Simulation summary

Mo2CSi (P-6m2), (11-20) surface, 5.9 Å film by HISS → computed VBM–CBM gap 0.00 eV
Ti2TaBi, (110)-oriented slab, approx. thickness 12 Å, P instead of the outermost Bi by DFT (r2SCAN) → computed VBM–CBM gap 0.00 eV
rhombohedral AlBiS2 (R-3m) by HISS → computed VBM–CBM gap 0.00 eV
tetragonal Sc2As (P4/nmm), (001) surface plane, 14.8-Å-thick slab by r2SCAN+SOC → computed VBM–CBM gap 0.00 eV
Mg3Ir2PtIn3 (P-62m) by vdW-DF-C09 → computed VBM–CBM gap 0.00 eV
orthorhombic ordered In0.5Al0.5S (Ima2), (010) surface plane, 9.0-Å-thick slab by hybrid DFT (HSE06) → computed VBM–CBM gap 3.10 eV
orthorhombic Ni2Pt2AlSi7 (Fmm2) by OFR2 → computed VBM–CBM gap 0.00 eV
monoclinic Co3Pt2Ni4 (C2/m), (110) surface plane, 9.7-Å-thick slab by DFT (r2SCAN) → computed VBM–CBM gap 0.00 eV
orthorhombic Pd5AgAu2 (Cmmm) by DFT (PBEsol) → computed VBM–CBM gap 0.00 eV
tetragonal TaPd2Cu (P4/mmm), (110) surface plane, 4.0-Å-thick slab by PBEsol+DMFT → computed VBM–CBM gap 0.00 eV
triclinic Fe4AsPO11 (P1) by hybrid DFT (HSE06) (remark: not the ground state) → computed VBM–CBM gap 2.36 eV
AuAg4In (P3m1), (11-20) surface, 4.4 Å film by HSEsol → computed VBM–CBM gap 0.00 eV